First-principles data

At the AM05 level, Ir₅Mo (Cmmm) (at p = 4 GPa) shows a density of states within about 0.2 eV of the Fermi energy of 0.724 states/eV per atom.